DFT results

According to DFT (PBEsol), NbP2 [No. 12] (+3% biaxial strain in the (001) plane, other dimensions held) has a strain energy Es of 32.37 meV/atom and an average of the two in-plane principal stresses (tension taken as positive) of 10.23 GPa.
According to DFT (r2SCAN), Mo4WAl [No. 12] (+2% biaxial strain in the (001) plane, other dimensions held) (remark: doubtful) has a strain energy Es of 21.28 meV/atom.
According to PET-MAD-S 1.6 (machine-learned potential), Ni2In [Pnma] (+0.5% uniaxial strain along [001]) has a strain energy Es of 0.164 meV/atom and a uniaxial stress (tension positive) of 0.764 GPa.
At the DFT (PBEsol) level, Ag2PdO2 [Immm] (-1% biaxial strain in the (010) plane) shows a strain energy Es of 1.362 meV/atom and an average of the two in-plane principal stresses (tension taken as positive) of -1.519 GPa.
According to MACE-MPA-0 (machine-learned potential), La2NiO4 [I4/mmm] (+5.4% shear strain between [100] and [001]) (remark: not the ground state) has a strain energy Es of 8.998 meV/atom and a τ of 3.910 GPa.
According to DFT (r2SCAN), HfRh5 [No. 65] (+1.5% biaxial strain in the (100) plane) (remark: doubtful) has a strain energy Es of 6.694 meV/atom.
At the PET-OMat-S (machine-learned potential) level, Y2ScZn6Al6 [Fmmm] (+2.4% uniaxial strain along [001]) shows a strain energy Es of 3.355 meV/atom and a uniaxial stress (tension positive) of 2.401 GPa.
At the MEAM (force field) level, beta′-TiNi2Al (+0.8% biaxial strain in the (001) plane) shows a strain energy Es of 0.277 meV/atom and an average of the two in-plane principal stresses (tension taken as positive) of 0.421 GPa.
According to PET-OMat-S (machine-learned potential), Mn6GaGe [No. 123] (+2% biaxial strain in the (100) plane, other dimensions held) has a strain energy Es of 9.044 meV/atom and an average of the two in-plane principal stresses (tension taken as positive) of 6.154 GPa.
According to MACE-MPA-0 (machine-learned potential), Nb2Co7 [C2/m] (-0.8% biaxial strain in the (100) plane) has a strain energy Es of 1.442 meV/atom and an average of the two in-plane principal stresses (tension taken as positive) of -2.370 GPa.
At the PET-OMat-S+D3(BJ) (machine-learned potential) level, Ga2SeS [R3m] (+2% biaxial strain in the (0001) plane) shows a strain energy Es of 6.795 meV/atom and an average of the two in-plane principal stresses (tension taken as positive) of 2.264 GPa.
According to DFT (PBEsol), SrPdBr6 [No. 148] (-1% uniaxial strain along [1-100]) has a strain energy Es of 0.165 meV/atom and a uniaxial stress (tension positive) of -0.171 GPa.
At the DFT (r2SCAN) level, CuBC4N4 [P-43m] (+2% biaxial strain in the (110) plane, other dimensions held) shows a strain energy Es of 4.463 meV/atom and an average of the two in-plane principal stresses (tension taken as positive) of 2.591 GPa.
At the PET-OMAD-S (machine-learned potential) level, InTaO4 [No. 63] (-1.6% biaxial strain in the (001) plane) shows a strain energy Es of 3.813 meV/atom and an average of the two in-plane principal stresses (tension taken as positive) of -2.530 GPa.
At the DFT (PBEsol) level, vacancy-ordered double perovskite Cs2TeBr6 (+1.5% uniaxial strain along [001]) shows a strain energy Es of 0.265 meV/atom and a uniaxial stress (tension positive) of 0.191 GPa.
According to DFT (PBEsol), Ge3SnSe2Te2 [P4mm] (+0.8% uniaxial strain along [110]) has a strain energy Es of 0.714 meV/atom and a uniaxial stress (tension positive) of 1.213 GPa.
At the DFT (r2SCAN) level, In3Ga4Sb4As3 [R3m] (+3.6% biaxial strain in the (0001) plane) shows a strain energy Es of 24.05 meV/atom and an average of the two in-plane principal stresses (tension taken as positive) of 3.498 GPa.
At the r²SCAN+D3(BJ) level, ZrTeSe4 [No. 12] (+3% biaxial strain in the (100) plane) shows a strain energy Es of 16.80 meV/atom and an average of the two in-plane principal stresses (tension taken as positive) of 3.247 GPa.
According to MACE-MPA-0 (machine-learned potential), K2AuCuSe2 [No. 12] (+0.75% biaxial strain in the (010) plane) has a strain energy Es of 0.533 meV/atom and an average of the two in-plane principal stresses (tension taken as positive) of 0.344 GPa.
According to DFT (PBEsol), Cs2RbTl3I6 [C2/m] (-1.2% biaxial strain in the (001) plane) has a strain energy Es of 0.514 meV/atom and an average of the two in-plane principal stresses (tension taken as positive) of -0.145 GPa.
According to PET-OMAD-S (machine-learned potential), MoNi4 [No. 87] (-1% biaxial strain in the (110) plane) has a strain energy Es of 2.434 meV/atom and an average of the two in-plane principal stresses (tension taken as positive) of -3.495 GPa.
At the DFT (r2SCAN) level, La2Pd4GaAl3 [No. 115] (-2.4% uniaxial strain along [001]) (remark: doubtful) shows a strain energy Es of 1.427 meV/atom.
At the SevenNet-0 (machine-learned potential) level, Pb5Mg2Se2Te5 [R3m] (+1.5% biaxial strain in the (0001) plane) shows a strain energy Es of 2.289 meV/atom and an average of the two in-plane principal stresses (tension taken as positive) of 0.772 GPa.
According to SevenNet-l3i5 (machine-learned potential), UPdSb2 [P4/nmm] (+2% biaxial strain in the (001) plane) has a strain energy Es of 5.252 meV/atom and an average of the two in-plane principal stresses (tension taken as positive) of 1.797 GPa.
At the MACE-MPA-0+D3(BJ) (machine-learned potential) level, orthorhombic SiS2 (-1% uniaxial strain along [001]) shows a strain energy Es of 0.915 meV/atom and a uniaxial stress (tension positive) of -1.220 GPa.
At the SevenNet-0 (machine-learned potential) level, Zr4Co3NiSi4 [I-42m] (+1% biaxial strain in the (001) plane) shows a strain energy Es of 2.515 meV/atom and an average of the two in-plane principal stresses (tension taken as positive) of 2.428 GPa.
At the DFT (r2SCAN) level, Fe3Si [No. 225] (-4.5% uniaxial strain along [111]) (remark: doubtful) shows a strain energy Es of 25.74 meV/atom and a uniaxial stress (tension positive) of -18.62 GPa.
According to MACE-MPA-0 (machine-learned potential), BaCu3O4 [Cmmm] (+0.75% uniaxial strain along [001]) has a strain energy Es of 0.174 meV/atom and a uniaxial stress (tension positive) of 0.478 GPa.
At the SevenNet-l3i5 (machine-learned potential) level, WCo2Zn [No. 123] (-2.4% biaxial strain in the (001) plane, other dimensions held) (remark: doubtful: it relaxed to a cell whose proportions differ from the given one's by over 8%) shows a strain energy Es of 34.09 meV/atom and an average of the two in-plane principal stresses (tension taken as positive) of -19.49 GPa.
At the rigid-ion Morse (force field) level, Cu2FeAlO4 [No. 164] (+3% biaxial strain in the (10-10) plane, other dimensions held) shows a strain energy Es of 27.93 meV/atom and an average of the two in-plane principal stresses (tension taken as positive) of 12.97 GPa.
At the MACE-MPA-0 (machine-learned potential) level, PbGe9 [No. 119] (+1% biaxial strain in the (100) plane) shows a strain energy Es of 1.827 meV/atom and an average of the two in-plane principal stresses (tension taken as positive) of 1.152 GPa.
At the PET-MAD-S 1.6 (machine-learned potential) level, HfTaNb4B8 [No. 12] (+0.75% biaxial strain in the (001) plane) shows a strain energy Es of 2.029 meV/atom and an average of the two in-plane principal stresses (tension taken as positive) of 4.061 GPa.